First-principles data

[DFT-HSE06] Pt2Pd2Ni2AlGa (No. 47), superlattice with a 1 + 1 repeat: total magnetic moment per atom = 0.23 μB per atom
[DFT-r2SCAN] Mn2SSe2, atomically thin sheet, bilayer, one layer rotated by 180°, Se directly above S: total magnetic moment per atom = 1.60 μB per atom
[DFT-PBEsol] Fe2GaGe (No. 225): total magnetic moment per atom = 0.08 μB per atom
[DFT-PBEsol] Fe2Co4AlGa (No. 129), superlattice with a 2 + 2 repeat: total magnetic moment per atom = 1.24 μB per atom